r2SCAN on r2SCAN+rVV10 geometries run on (0001) surface of β-Si₃N₄ with NH₂ and NH coverages of 6.0 and 6.0 nm⁻², Ni atom (in C5H5Ni; bonded to 2 C, and to 3 N of the surface) of the adsorbed product of the step N-H* + NiCp2 → N-Ni(C5H5)* + CpH, surface coverage 0.67 nm⁻² (remark: the product may have lower forms; less sure, as electrons probably drifted into a level that the hole pulls down) finished: Bader charge on Ni in the core-hole state, including the charge of the hole = 0.84 e, gain in QTAIM electron population of the adsorbate due to the core hole (exaggerates the charge transfer) = 0.50
LAK ΔSCF on r2SCAN geometries run on a-Ga-Zn-O (cation ratio Ga:Zn = 1:1), Ga atom (neighbours O at 1.83, 1.83, 1.84 and 1.85 Å; nearest metal Ga at 3.02 Å), pristine, quenched model 5 (remark: not checked against measurements; a learned potential made the glass) finished: core-electron binding energy shift ΔCEBE of Ga 2p from the Ga mean in the defect-free film = -0.27 eV
PBEsol run on Si(100)-(2×1) surface made up of H–Si–Si–NH₂ dimers with all NH₂ groups on one side of the row, band of the C-H stretch of CH2 bonded to C and N (the lower in wavenumber of 2 such; 3 modes per cell) at the reacting site after the step N-H* + Hf(NEtMe)4 → N-Hf(NEtMe)3* + HNEtMe, simulation cell of 1.2 nm² (remark: not checked against measurements; the product may have lower forms; rough, from few k-points) finished: IR intensity per cell summed over both in-plane directions = 250 km/mol
r2SCAN run on platinum dialuminide (PtAl₂) (Fm3̄m), fluorite structure, equibiaxial tensile strain in the (111) plane, relaxed along the plane normal (remark: past the first instability in r2SCAN) finished: energy relative to the unstrained crystal at 20% in-plane biaxial strain = 702.3 meV atom⁻¹, energy relative to the unstrained crystal at 22% in-plane biaxial strain = 812.2 meV atom⁻¹
DD-r2SCAN run on beta-gallia, Cd replacing Ga, 6-fold O-coordinated Ga site, mean distance 2.00 Å, total magnetic moment 2 μB for q = +1 and 1 μB for q = 0 (remark: such values missed their lab check) finished: 0 K emission peak width (FWHM) for capture of a CBM electron by the +1 charge state = 0.55 eV
r2SCAN+rVV10 run on MFM capacitor at V = 0 (film: Pca21 ZrO₂ (001), both electrodes: TiN (111) with Ti termination), 8 cation planes thick, rock-salt TiN strained to fit the film, abrupt single-domain model, polarization counted from cubic fluorite, with 1/2 O added and 1/2 H added for each outermost cation at its top interface, polarized toward the top interface, planes counted from the interface that the polarization points away from (remark: not checked against measurements) finished: Bader charge averaged over the cations in cation plane 7 = 2.63 e, Bader charge averaged over the cations in cation plane 8 = 2.28 e
G0W0 from r2SCAN + r2SCAN+rVV10 relaxation energies run on wurtzite CdSe (P63mc), Re on Cd's site (remark: spin-orbit coupling matters here, and is left out; less sure for a partly filled d or f shell; not converged with the cell's size; not checked against measurements) finished: (+2/+1) defect level above the top of the valence band = 0.94 eV
HSE06 on r2SCAN geometries run on amorphous In-Ga oxide (In:Ga = 1:2), O atom (bonded to 3 Ga; 3.91 Å from the defect) at an O vacancy with one H 2.3 Å away (charge -1; as H on metal; the missing O was bonded to 1 In and 3 Ga; the metals nearest to the vacant site are Ga at 1.6 Å, Ga at 1.7 Å, Ga at 2.3 Å, In at 2.7 Å and Ga at 3.3 Å) (remark: such values missed their lab check; a learned potential made the glass; metals trap two of the electrons, and in HSE06 such forms are almost never as stable as charge +1) finished: C_Q (e²qQ/h) of ¹⁷O = 5.78 MHz
HSE06 on r2SCAN geometries run on amorphous phase of In-Ga-Zn-O with 1:2:1 cation stoichiometry, O atom (bonded to 1 In, 1 Ga and 2 Zn; 3.95 Å from the defect) at an O vacancy (charge +2; the missing O was bonded to 2 Ga and 2 Zn; nearest metals Ga at 2.1 Å, Zn at 2.2 Å, Zn at 2.5 Å, Ga at 2.6 Å and Ga at 3.4 Å) (remark: such values missed their lab check; a learned potential made the glass) finished: C_Q (e²qQ/h) of ¹⁷O = 1.82 MHz
r2SCAN run on amorphous phase of In-Ga-Zn-O with 1:3:6 cation stoichiometry, O atom (bonded to 1 In and 3 Zn; 2.76 Å from the defect) at an O vacancy holding one H (charge -1; as H on metal; the missing O was bonded to 1 Ga and 3 Zn; nearest metals Zn at 1.9 Å, Zn at 2.0 Å, Ga at 2.1 Å, Zn at 2.7 Å and Ga at 2.8 Å) (remark: such values missed their lab check; a learned potential made the glass; metals trap two of the electrons, and in HSE06 such forms are almost never as stable as charge +1) finished: C_Q (e²qQ/h) of ¹⁷O = -1.06 MHz, asymmetry parameter η of the electric field gradient tensor = 0.38
HSE06 on r2SCAN+rVV10 geometries run on wurtzite AlN with Sr on 8.33% of the cation sites and Si on 8.33% of the cation sites, stress-free, one quasi-random Al40Sr4Si4N48 cell, lowest unconstrained path found for polarization reversal in 48 formula units (remark: not checked against measurements) finished: polarization switching barrier = 76.0 meV per formula unit
DD-PBE0 on HSE06 geometries run on HfZrO4 (Pc), Y on Hf's site next to Y on Zr's site, polar orthorhombic phase, Hf and Zr in alternate (001) planes, charge -1, spin 1/2, about C1 symmetry, nucleus: Y with 7 O at 2.20 to 2.34 Å, part of the defect, 3.9 Å from the atom with the most spin (remark: this charge is never the stable one; the isotropic part lacks core polarization) finished: isotropic part of the ⁸⁹Y hyperfine tensor = 0.56 MHz, axial component b of the ⁸⁹Y hyperfine tensor (where A∥ = a + 2b) = -0.04 MHz